Calculated properties

formula & space group & method & remark & result \\
\hline
SrPd2In & R-3m & mBEEF & doubtful & ⟨vF⟩ 6.808 10⁵ m/s \\
SrLa2Ag & P4mm & DFT-HSE06 & doubtful & ⟨vF⟩ 2.639 10⁵ m/s \\
GaAuCa2 & #123 & DFT-HSE06 & doubtful & ⟨vF⟩ 6.776 10⁵ m/s \\
Zr3Au & P4/mmm & DFT-HSE06 & doubtful & ⟨vF⟩ 3.339 10⁵ m/s \\
CoMoTaTi & #216 & N12 & - & ⟨vF⟩ 3.077 10⁵ m/s \\
ZnRuHf2 & #123 & DFT (LDA) & doubtful & ⟨vF⟩ 3.438 10⁵ m/s \\
ZnPtSrBa & #160 & DFT-PBEsol & doubtful & ⟨vF⟩ 3.077 10⁵ m/s \\
UAl3 (uranium trialuminide) & #221 & LDA (VWN) & not the ground state; doubtful & ⟨vF⟩ 1.931 10⁵ m/s \\
FeMoTa2 & #225 & DFT (LDA) & doubtful & ⟨vF⟩ 2.990 10⁵ m/s \\
V2WRh & P4/mmm & DFT-HSE06 & doubtful & ⟨vF⟩ 3.062 10⁵ m/s \\
InNb3 & #123 & DFT-PBEsol & doubtful & ⟨vF⟩ 3.230 10⁵ m/s \\
Pd3Rh & #139 & DFT-PBEsol & - & ⟨vF⟩ 2.682 10⁵ m/s; spin polarization near the Fermi level 3.11 %; largest local magnetic moment (spin contribution) 0.541 Bohr magnetons \\